Simulation summary

Q: What does GGA-PBEsol give for a (001) film of Ca8Mg2Rh (about 13 Å thick (on the ordered crystal's own axes), with Li for the outermost Ca)?
A: The average nearest-neighbor distance ⟨dNN⟩ is 3.027 Å, the distance between the outermost atomic planes is 11.14 Å and the nearest-neighbour separation between a substitutional atom and the host film is 2.530 Å.

Task: estimate the LDA result for MgLa6Sn intermetallic (P4/mmm, no. 123).
Answer: calculated VBM–CBM gap 0.00 eV